Formula	System	Theory	Remark	Electronic energy change of the reaction, ΔE [eV]	Thermodynamic driving force as ΔG of reaction at 200 °C, each gas at 1 bar [eV]	Thermodynamic driving force as ΔG of reaction at 300 °C, each gas at 1 bar [eV]	Thermodynamic driving force as ΔG of reaction at 400 °C, each gas at 1 bar [eV]
reaction Ru(hfac)2(CO)2(g) + 6 NH3(g) → Ru(s) + 6 HCN(g) + 6 CO(g) + H2(g) + 12 HF(g)	hfac: hexafluoroacetylacetonate	RPBE//rev-vdW-DF2	this method missed its lab check, putting depositions too far uphill	8.79	-6.30	-9.10	-11.90
reaction Sc(Me-amd)Cp2(g) + SiH4(g) → ScSi(s) + 5/2 CpH(g) + 3/2 HCN(g) + 13/4 H2(g) + 1/4 N2(g)	Me-amd: N,N'-dimethylacetamidinate	r²SCAN+rVV10//rev-vdW-DF2	this method missed its lab check, putting depositions too far uphill	6.53	2.37	1.62	0.89
reaction Rh(CH2CHCHCH2)Cp(g) + 15/2 H2(g) → Rh(s) + CH2CHCHCH2(g) + 5 CH4(g)	-	r²SCAN+rVV10//rev-vdW-DF2	this method missed its lab check, putting depositions too far uphill	-6.77	-4.65	-4.44	-4.21
reaction W((CH3)3CN)2(N(CH3)2)2(g) + 6 (CH3)3CNH2(g) → W(s) + 12 CH3CH2CH3(g) + 5 N2(g)	-	RPBE//rev-vdW-DF2	this method missed its lab check, putting depositions too far uphill	-5.29	-13.47	-15.01	-16.52
reaction 1/2 [Cu(iPr-amd)]2(g) + 7/2 [AlH(CH3)2]2(g) → CuAl2(s) + Al(iPr-amd)(CH3)2(g) + 4 Al(CH3)3(g) + 7/2 H2(g)	iPr-amd: N,N'-diisopropylacetamidinate	rev-vdW-DF2	this method missed its lab check, putting depositions too far uphill	-0.29	-3.58	-4.21	-4.84
reaction Ir(cod)Cp(g) + 33/2 O2(g) → Ir(s) + 13 CO2(g) + 3/2 H2(g) + 7 H2O(g)	cod: 1,5-cyclooctadiene	r²SCAN+rVV10//rev-vdW-DF2	this method missed its lab check, putting depositions too far uphill	-67.80	-70.16	-70.68	-71.21
reaction Sc(Me-amd)Cp2(g) + 4 [Al(CH3)2Cl]2(g) → Al3Sc(s) + AlCp(g) + 4 Al(CH3)Cl2(g) + 19/2 C2H4(g) + 2 HCN(g) + 5 H2(g)	Me-amd: N,N'-dimethylacetamidinate	r²SCAN+rVV10//rev-vdW-DF2	this method missed its lab check, putting depositions too far uphill	21.27	9.01	6.78	4.57
the reaction Ni(acac)2(g) + 3 O2(g) → Ni(s) + 10 CO(g) + 7 H2(g)	acac: acetylacetonate	rev-vdW-DF2	this method missed its lab check, putting depositions too far uphill	1.82	-9.02	-10.88	-12.74
reaction Co(Me-amd)2(g) + 8 N2O(g) → Co(s) + 4 CO2(g) + 4 HCN(g) + 7 H2(g) + 8 N2(g)	Me-amd: N,N'-dimethylacetamidinate	RPBE//rev-vdW-DF2	this method missed its lab check, putting depositions too far uphill	-13.41	-24.52	-26.41	-28.32
reaction Cu(P(CH3)3)(acac)(g) + 1/2 [Al(N(CH3)2)3]2(g) → Cu(s) + Al(N(CH3)2)2(acac)(g) + P(CH3)3(g) + CH3NCH2(g) + 1/2 H2(g)	acac: acetylacetonate	optB88-vdW//rev-vdW-DF2	this method missed its lab check, putting depositions too far uphill	0.28	-1.42	-1.72	-2.02
the reaction Rh(CH2CHCH2)3(g) + Al(CH3)3(g) → RhAl(s) + 5/2 CH3CHCH2(g) + 9/4 C2H4(g)	-	RPBE//rev-vdW-DF2	this method missed its lab check, putting depositions too far uphill	-2.68	-4.63	-5.03	-5.42
reaction 3/4 Co(s) + H2O2(g) → 1/4 Co3O4(s) + H2O(g)	-	optB88-vdW//rev-vdW-DF2	not checked against measurements	-3.24	-3.10	-3.07	-3.04
the reaction Ti(CH3)2Cp2(g) + 31/3 SiH2Cl2(g) → TiSi2(s) + 25/3 SiCl2(g) + 6 C2H4(g) + 13/3 H2(g) + 4 HCl(g)	-	rev-vdW-DF2	this method missed its lab check, putting depositions too far uphill	15.37	7.01	5.35	3.69
reaction Co(Me-amd)2(g) + 6 SiH2Cl2(g) → CoSi2(s) + 4 SiHCl3(g) + 2 C2H2(g) + 4 HCN(g) + 9 H2(g)	Me-amd: N,N'-dimethylacetamidinate	r²SCAN+rVV10//rev-vdW-DF2	this method missed its lab check, putting depositions too far uphill	10.53	1.58	0.07	-1.46
the reaction HfCpCl3(g) + 5/9 Si3H8(g) → HfSi(s) + 5/9 CpH(g) + 2/3 SiCl2(g) + 10/9 C2H4(g) + 5/3 HCl(g)	-	RPBE//rev-vdW-DF2	this method missed its lab check, putting depositions too far uphill	3.31	1.85	1.54	1.23
reaction 7 Al(CH3CH(CH2)CH3)3(g) + ZrCl4(g) → ZrAl3(s) + 4 Al(CH3CH(CH2)CH3)2Cl(g) + 13 CH3C(CH2)CH3(g) + 13/2 H2(g)	-	r²SCAN+rVV10//rev-vdW-DF2	this method missed its lab check, putting depositions too far uphill	8.90	-3.95	-6.24	-8.54